Computed values

| Crystal | System | Theory | Remark | Core-level Rh 3d5/2 binding energy (from the Fermi level, calibrated to one measured line) [eV] | Core-level Rh 3d5/2 binding-energy shift (relative to the substrate's own line) [eV] | Initial-state part of the Rh 3d5/2 shift (relative to the substrate's own line) [eV] | Final-state (screening) part of the Rh 3d5/2 shift (relative to the substrate's own line) [eV] |
|---|---|---|---|---|---|---|---|
| adsorbate-free Rh (111) facet | surface Rh atom (bonded to 9 Rh, and to C of the adsorbate; 0.1 Å above the adsorbate-free surface's top heavy atom; one of 2 alike) beside the adsorbed product of the step Cu(acac)2 → Cu(acac)* + acac*, areal coverage of 1.01 per square nanometer | r2SCAN ΔSCF on r2SCAN+rVV10 geometries | its lab check passed, but had no case like this; the product may have lower forms | 306.97 | -0.25 | -0.50 | 0.25 |